Simulation summary

## Zr$_2$CSi(100) surface (No. 31), 4.8 Å film
DFT-PBEsol results
density of states within about 0.2 eV of the Fermi level: 0.682 states/eV per atom

## Rh$_3$Ti$_2$Y (No. 123)
DFT-HSE06 results
density of states within about 0.2 eV of the Fermi level: 0.359 states/eV per atom